DFT results

We ran PBEsol on Ta2F in Fmmm and found that its density of states within about 0.4 eV of the Fermi level is 0.663 states/eV per atom.
We ran r²SCAN on lautite (CuAsS) in Pnma and found that its density of states within about 0.4 eV of the Fermi level is 0.079 states/eV per atom.
When v_Ru^{×} in RuCuAl4 intermetallic in R-3m (supercell size: 24 atoms) is calculated with PBEsol, the density of states within about 0.4 eV of the Fermi level is 0.391 states/eV per atom.
We ran PBEsol on InGaBi2 in R3m and found that its density of states within about 0.4 eV of the Fermi level is 0.141 states/eV per atom.
When Co_Si^{×} (next to 3 Co, 6 Si and 1 Ti) in titanium cobalt nickel silicide (TiCoNiSi6) in P3m1 (supercell size: 36 atoms) is calculated with PBEsol, the density of states within about 0.4 eV of the Fermi level is 0.406 states/eV per atom.
We ran rSCAN on molybdenum tungsten iron germanide (MoW2Fe3Ge2) in Pmmm and found that its density of states within about 0.4 eV of the Fermi level is 0.572 states/eV per atom, its spin polarisation near the Fermi level is -9.77 % and its largest spin moment on one atom is 2.692 μB.
We ran PBE on Mo_V in Hf2V2GeSi in P4mm (substitution level 1/8) and found that its density of states within about 0.4 eV of the Fermi level is 0.430 states/eV per atom.
When v_Si^{×} (site 2 of 4) in lanthanum titanium silicide (LaTi3Si4) in Pm (supercell size: 32 atoms) is calculated with PBEsol, the density of states within about 0.4 eV of the Fermi level is 0.642 states/eV per atom.
When Ge_Sn^{×} (next to 3 C and 1 Ge) in Sn2Si3C4Ge in Cm (supercell size: 30 atoms) is calculated with rSCAN, the density of states within about 0.4 eV of the Fermi level is 0.130 states/eV per atom.
When Be2YNbSiGe in P3m1 is calculated with PBEsol, the density of states within about 0.4 eV of the Fermi level is 0.246 states/eV per atom.
We ran PBE on Ru in Fm-3m and found that its density of states within about 0.4 eV of the Fermi level is 0.987 states/eV per atom.
We ran rSCAN on delta-titanium mononitride and found that its density of states within about 0.4 eV of the Fermi level is 0.411 states/eV per atom.